According to rVV10, Ca5LiSnZn5 (space group Imm2) (remark: doubtful: it includes the strain energy of another functional's geometry) has an E_mix (ref. Ca6Zn5Sn and Li6Zn5Sn, both Immm) of 27.94 meV per atom.